When the reaction Si-O + H2 → Si-H + H-O of one molecule with one Si-O bond in 7 at.% F-doped silica glass (SiOF) modeled as Si₃₆F₈O₆₈ (one bond chosen as representative, 1.62 Å long, coordination 4 O at the attacked Si and 2 Si at the leaving O, angle at that O 128°) is calculated with rev-vdW-DF2 on r2SCAN+rVV10 geometries (remark: not checked against measurements; the glass is a bond-switching model), the E(pre-reaction complex) − E(empty glass) − E(free molecule) is -0.14 eV.
We ran r2SCAN on r2SCAN+rVV10 geometries on the reaction Si-Si + NH3 → Si-NH2 + H-Si of one molecule with one Si-Si bond in amorphous Si:H at 10 at.% H concentration (cell composition H₁₂Si₁₀₈) (attack on Si bonded to 4 Si at one representative 2.37 Å bond, displacing Si bonded to 4 Si at 90°, 96° and 116° to the breaking bond) (remark: not checked against measurements; a learned potential made the glass; other bonds change too; some cells of the glass have a lower form) and found that its E(pre-reaction complex) − E(empty glass) − E(free molecule) is 2.21 eV.
When the reaction Si-C + H2S → Si-SH + H-C of one molecule with one Si-C bond in Si₃₆N₂₂C₂₈H₅₄ model of a-SiCN:H at 39 at% H (at one 1.92 Å Si–C linkage selected for a low-energy saddle point, target Si bonded to 2 N and 2 C, leaving C to 1 H and 3 Si, with Si–C–X angles of 93°, 102° and 146°) is calculated with rev-vdW-DF2 on r2SCAN+rVV10 geometries (remark: not checked against measurements; the glass is a bond-switching model), the E(pre-reaction complex) − E(empty glass) − E(free molecule) is -0.47 eV.
When the reaction Si-O + HF → Si-F + H-O of one molecule with one Si-O bond in BPSG dielectric containing three boron and two phosphorus atoms per 14 silicon atoms (represented by Si₂₈B₆P₄O₇₅) (attack at Si 4-fold coordinated by O, leaving O linked to 1 B and 1 Si with a 130° bond angle, one 1.61 Å bond chosen for low product energy) is calculated with rev-vdW-DF2 on r2SCAN+rVV10 geometries (remark: not checked against measurements; the glass is a bond-switching model), the E(pre-reaction complex) − E(empty glass) − E(free molecule) is -0.18 eV.
When the reaction Ti-O + H2O → Ti-OH + H-O of one molecule with one Ti-O bond in amorphous TiSi2O6 (at one 1.75 Å bond picked for a low transition state, with the attacked Ti bonded to 4 O, and the leaving O to 2 Ti at an angle of 99° to the bond) is calculated with r2SCAN on r2SCAN+rVV10 geometries (remark: not checked against measurements; a learned potential made the glass; other bonds change too; the search is unsure in glasses with a metal; counted from a lower form of the glass), the E(pre-reaction complex) − E(empty glass) − E(free molecule) is -1.14 eV.
When the reaction Si-H + NH3 → Si-NH2 + H2 of one molecule with one Si-H bond in hydrogenated amorphous silicon carbonitride (SiCN:H) with 21% H (modelled as Si46N32C26H28) (at one 1.49 Å bond picked for a low product, with the attacked Si bonded to 1 H, 2 N and 1 C, and the leaving H to 1 Si) is calculated with rev-vdW-DF2 on r2SCAN+rVV10 geometries (remark: not checked against measurements; the glass is a bond-switching model; this glass's gap and easiest reactions may be those of defects), the E(pre-reaction complex) − E(empty glass) − E(free molecule) is -0.34 eV.
When the reaction Si-O + H2S → Si-SH + H-O of one molecule with one Si-O bond in amorphous SiO2 (at one 1.61 Å bond picked as typical, with the attacked Si bonded to 4 O, and the leaving O to 2 Si at an angle of 158° to the bond) is calculated with r2SCAN+rVV10 (remark: not checked against measurements; a learned potential made the glass), the E(pre-reaction complex) − E(empty glass) − E(free molecule) is -0.40 eV.
We ran r2SCAN on r2SCAN+rVV10 geometries on the reaction Si-O + H2O → Si-OH + H-O of one molecule with one Si-O bond in amorphous-phase Si₂N₂O (representative scissile bond of 1.64 Å, attacked Si center bearing 1 O and 3 N, departing O 2-fold coordinated by Si with a bond angle of 128°) (remark: not checked against measurements; a learned potential made the glass) and found that its E(pre-reaction complex) − E(empty glass) − E(free molecule) is 0.06 eV.
When the reaction Si-O + H2 → Si-H + H-O of one molecule with one Si-O bond in methyl-terminated OSG (SiCOH) with Me/Si ≈ 0.67 (Si₂₇C₁₈O₄₅H₅₄ cell) (for one reaction site picked to give a low-energy product, where O joining 2 Si at 140° is displaced from Si bonded to 3 O and 1 C, breaking a 1.63 Å bond) is calculated with PBE0-D3(BJ) on r2SCAN+rVV10 geometries (remark: not checked against measurements; the glass is a bond-switching model), the E(pre-reaction complex) − E(empty glass) − E(free molecule) is -0.12 eV.
We ran PBE0-D3(BJ) on r2SCAN+rVV10 geometries on the reaction Si-O + H2O → Si-OH + H-O of one molecule with one Si-O bond in amorphous-phase MgSiO₃ (at one 1.6 Å bond between the attacked Si (bonded to 4 O) and the leaving O (bonded to 1 Si and 3 Mg, at 116°, 118° and 139° to the bond), selected for its low transition state) (remark: not checked against measurements; a learned potential made the glass; other bonds change too; the search is unsure in glasses with a metal; counted from a lower form of the glass) and found that its E(pre-reaction complex) − E(empty glass) − E(free molecule) is -1.18 eV.
When the reaction Si-C + H2O → Si-OH + H-C of one molecule with one Si-C bond in amorphous SiC:H with a hydrogen content of 42 at.% (simulation cell Si₄₀C₄₄H₆₀) (attack at Si in 4-fold C coordination, breaking a typical 1.9 Å bond to C, which has 2 H and 2 Si nearest neighbors and bond angles of 106°, 108° and 109° with that bond) is calculated with PBE0-D3(BJ) on r2SCAN+rVV10 geometries (remark: not checked against measurements; the glass is a bond-switching model), the E(pre-reaction complex) − E(empty glass) − E(free molecule) is -0.21 eV.
When the reaction Al-O + HBr → Al-Br + H-O of one molecule with one Al-O bond in amorphous-phase Al₂O₃ (for one representative 1.74 Å Al–O bond, attacked Al coordinated by 4 O, leaving O by 3 Al, at 114° and 116° to the breaking bond) is calculated with PBE0-D3(BJ) on r2SCAN+rVV10 geometries (remark: not checked against measurements; a learned potential made the glass; other bonds change too; the search is unsure in glasses with a metal), the E(pre-reaction complex) − E(empty glass) − E(free molecule) is 1.42 eV.
When the reaction Si-O + H2O → Si-OH + H-O of one molecule with one Si-O bond in amorphous silicon oxycarbide with 9% C and no H (modelled as Si42C10O64) (at one 1.61 Å bond picked as typical, with the attacked Si bonded to 4 O, and the leaving O to 2 Si at an angle of 129° to the bond) is calculated with r2SCAN+rVV10 (remark: not checked against measurements; the glass is a bond-switching model), the E(pre-reaction complex) − E(empty glass) − E(free molecule) is -0.47 eV.
We ran rev-vdW-DF2 on r2SCAN+rVV10 geometries on the reaction Si-O + HF → Si-F + H-O of one molecule with one Si-O bond in amorphous carbon-doped silicon oxide (SiCOH) with a methyl/Si molar ratio of unity (represented by Si₂₂C₂₂O₃₃H₆₆) (representative scissile bond of 1.63 Å, attacked Si center bearing 3 O and 1 C, departing O 2-fold coordinated by Si with a bond angle of 133°) (remark: not checked against measurements; the glass is a bond-switching model) and found that its E(pre-reaction complex) − E(empty glass) − E(free molecule) is -0.24 eV.
When the reaction Si-O + H2O → Si-OH + H-O of one molecule with one Si-O bond in amorphous-phase HfSiO₄ (attack on Si with 4 O ligands, at one bond of length 1.59 Å selected for a low TS, leaving O attached to 1 Si and 1 Hf at 117° relative to the bond) is calculated with r2SCAN on r2SCAN+rVV10 geometries (remark: not checked against measurements; a learned potential made the glass; other bonds change too; the search is unsure in glasses with a metal), the E(pre-reaction complex) − E(empty glass) − E(free molecule) is -1.55 eV.
When the reaction Si-H + H2S → Si-SH + H2 of one molecule with one Si-H bond in amorphous hydrogenated silicon nitride (SiN:H) with 20 atomic percent hydrogen (simulation cell Si₄₄N₆₂H₂₆) (scissile bond 1.48 Å, one site picked for a low-lying TS, Si reaction center bound to 1 H and 3 N, departing H bound to 1 Si) is calculated with PBE0-D3(BJ) on r2SCAN+rVV10 geometries (remark: not checked against measurements; the glass is a bond-switching model), the E(pre-reaction complex) − E(empty glass) − E(free molecule) is -0.87 eV.